crystal & symmetry & method & magnetization M [Bohr magnetons per atom] \\
\hline
Rb2UNpSe6 & Fm-3m & r2SCAN+rVV10 & 0.30 \\
orthorhombic Ni5Pt7 & Pmmm & DFT-r2SCAN & 0.53 \\
Ag3IrBr2Cl6 & C2/m & r2SCAN+rVV10 & 0.04 \\
tetragonal PuHF & P4/nmm & DFT-r2SCAN & 1.99 \\
Cs2NaUCl6 & Fm-3m & r2SCAN+U & 0.30 \\
monoclinic LiCuF3 & Cc & r2SCAN+U & 0.00 \\
tetragonal Ti3CuZn2 & P4/mmm & DFT-r2SCAN & 0.00 \\
Sr3Fe2HfO9 & P-3m1 & r2SCAN+U & 0.53 \\
triclinic BaCaCo2Fe2O7 & P1 & r2SCAN+U & 0.00 \\
triclinic CsKTi2Br8 & P-1 & r2SCAN+U+rVV10 & 0.17 \\
rhombohedral Fr2TlVF6 & R-3m & r2SCAN+U & 0.20 \\
orthorhombic CoRhGe2 & Pmc21 & DFT-r2SCAN & 0.00 \\
triclinic PuS2O9 & P-1 & r2SCAN+U & 0.00 \\
tetragonal TiMn2Al5 & I4/mmm & DFT-r2SCAN & 0.69 \\
trigonal K3PuNb2O9 & P-3m1 & DFT-r2SCAN & 0.00 \\
Pu2SiO5 & C2/c & r2SCAN+U & 0.00 \\
orthorhombic Bi2CuTiS5 & Cmc21 & r2SCAN+rVV10 & 0.05 \\
cubic FeCoIrAl & F-43m & DFT-r2SCAN & 1.25 \\
monoclinic Fe2(PO4)Cl & C2/c & r2SCAN+U & 0.25 \\
Ti2NbAuN & P4/mmm & DFT-r2SCAN & 0.06 \\
cubic W2Fe21B6 & Fm-3m & DFT-r2SCAN & 1.60 \\
triclinic CoMn2Ti3(PO4)6 & P1 & r2SCAN+U & 0.36 \\
hexagonal La6AlSb2 & P-62m & r2SCAN+rVV10 & 0.70 \\
tetragonal CuNiIO6 & P42nm & DFT-r2SCAN & 0.00 \\